SevenNet-l3i5 (machine-learned potential) predicts that Al2 La1 O6 Sc1 (P4/mmm, No. 123) (remark: without LO-TO splitting) has a maximum zone-center phonon frequency (no LO-TO splitting) of 882 1/cm.

PET-OMat-S (machine-learned potential) predicts that FeNi7 (Cmmm) has a bulk modulus B of 183 GPa.

DFT (PBEsol) predicts that Cd3 Hg4 S4 Se3 (R3m, No. 160) has a volume of 26.7 Å^3/atom.

DFT (PBEsol) gives Ni3Fe5 (Cmm2) (at 12 GPa) (remark: doubtful) a magnetic moment of 1.60 Bohr magnetons per atom. In the lab, Fe0.625Ni0.375 (alloy) at ambient pressure shows a saturation moment per atom of 1.914 μB (2 K, mean moment, mainly fcc).

DFT-LDA gives a 2D form of As1 Bi1 S1 Te2 (remark: doubtful) an ionization potential of 5.30 eV.

DFT (PBEsol) predicts that MgCdSe2 (P3m1) has a single-crystal elastic constant C13 of 35.77 GPa, a single-crystal elastic constant C33 of 75.15 GPa, a single-crystal elastic constant C44 of 12.75 GPa, a νH of 0.366, a polycrystalline P-wave velocity of 3.906 km/s and a shear sound speed (polycrystalline) of 1.795 km/s.

DFT (PBEsol) predicts that cadmium sulfite (P2_1/m, No. 11) has an avg. NN distance at the Cd site (9 neighbors) of 2.564 angstrom.

PBE+D2 predicts that a 2D form of H2 Mn1 O2 (-1% in-plane biaxial strain) has a maximum local spin moment of 4.146 μ_B.

DFT (PBE) predicts that Ca2SbBr (P-6m2) has a harmonic average of the effective mass of holes over crystal directions of 0.781 m_0.

PET-OMAD-S (machine-learned potential) gives Sn1 Ta2 Zn1 (Pmmm, No. 47) (+1.6% biaxial strain parallel to (001)) a lowest Γ-point phonon frequency excluding acoustic modes (imaginary reported as negative) of -30.44 1/cm.

DFT (PBEsol) gives Ga2 Nb1 Ni9 (P4/mmm, No. 123) (+1% biaxial strain parallel to (001)) a strain energy per atom of 1.465 meV atom⁻¹ and an average of the two in-plane principal stresses (tension taken as positive) of 2.354 GPa.

MACE-MPA-0 (machine-learned potential) predicts that Co2 Ni1 Ru2 Si10 (R3m, No. 160) has a formation enthalpy of -0.38 eV per atom.